Simulation summary

compound & space group & theory & remark & magnetic moment [μ_B/atom] \\
\hline
trigonal Ca$_{3}$La$_{2}$Zn$_{4}$Te$_{3}$ (calcium lanthanum zinc telluride) & P-3m1, no. 164 & r²SCAN & - & 0.1 \\
rhombohedral KIn(SeO$_{4}$)$_{2}$ & R-3, no. 148 & r²SCAN & - & 0.0 \\
rhombohedral LiLuO$_{2}$ (lithium lutetium oxide) & R-3m, no. 166 & r²SCAN & - & 0.0 \\
cubic CuSn$_{3}$As$_{4}$ (copper tin arsenide) & P-43m, no. 215 & r²SCAN+rVV10 & - & 0.0 \\
Y2CF2 & R-3m & vdW-DF3-opt2 & - & 0.0 \\
SmLuO3 & P63cm & r²SCAN & 4f moments left out & 0.0 \\
monoclinic C$_{9}$H & C2/m, no. 12 & r²SCAN & the magnetic order is undecided & 0.0 \\
triclinic PbPd(CO$_{3}$)$_{2}$ & P-1, no. 2 & B3LYP & - & 0.0 \\
MoTe2 & P63/mmc & HSE06+D3 & - & 0.0 \\
cubic AgAu$_{2}$Zn intermetallic & Fm-3m, no. 225 & GGA-PBEsol & - & 0.0 \\
montroydite (HgO) & Pnma, no. 62 & GGA-PBEsol & - & 0.0 \\
hexagonal LaVGe$_{3}$ (lanthanum vanadium germanide) & P6$_{3}$/mmc, no. 194 & r²SCAN+rVV10 & - & 0.0 \\
orthorhombic LiZn$_{2}$GaO$_{4}$ (lithium zinc gallium oxide) & Pmn2$_{1}$, no. 31 & HSE & - & 0.0 \\
β-WB & Cmcm & r²SCAN & - & 0.0 \\
rhombohedral LiScS$_{2}$ (lithium scandium sulfide) & R-3m, no. 166 & r²SCAN & - & 0.0 \\
TlPd2Se3 & P-3m1 & r²SCAN+rVV10 & - & 0.0 \\
monoclinic Zn$_{2}$GaTe$_{3}$I & Cm, no. 8 & r²SCAN & - & 0.0 \\
tetragonal LiVO$_{2}$ (lithium vanadium oxide) & I4$_{1}$/amd, no. 141 & r²SCAN+U & - & 0.0 \\
orthorhombic Y$_{2}$O$_{2}$S & Immm, no. 71 & r²SCAN & - & 0.0 \\
cubic LiCuSb (lithium copper antimonide) & F-43m, no. 216 & r²SCAN & - & 0.0 \\
tetragonal LaLu$_{5}$Rh$_{4}$ intermetallic & P4/mmm, no. 123 & r²SCAN & - & 0.0 \\
CaHf7As8 & Fm-3m & r²SCAN & - & 0.0 \\
Na6Li2Hg & P4mm & r²SCAN & - & 0.0 \\
tetragonal ZrOS & P4/nmm & r²SCAN+rVV10 & - & 0.0 \\